Calculated properties

At the r2SCAN level, AgGaS2 in I-42d (on the lattice of AgGaSe2) shows a computed minimum direct band gap of 1.150 eV. When unstrained AgGaS2 (I-42d) is measured, the band gap is 2.73 eV (direct).
According to r2SCAN0, Bi2Ge3O9 in P63/m (-2.4% equibiaxial strain in (11-20)) has a computed minimum direct band gap of 5.486 eV.
At the CAM-B3LYP level, Mg2CdS2Te in Cmc21 shows a computed minimum direct band gap of 5.852 eV.
At the B1WC level, CdHfO3 in R-3 shows a computed minimum direct band gap of 4.490 eV.
At the WC level, SbAs3Te6 in P21/m shows a computed minimum direct band gap of 0.484 eV.
At the QSGW level, HfSSe in P63mc shows a computed minimum direct band gap of 2.840 eV.
According to DSH, C6Cl4BrNO in P21 has a computed minimum direct band gap of 4.392 eV.
At the Hartree-Fock level, InAl5NAs5 in Pmm2 shows a computed minimum direct band gap of 6.910 eV.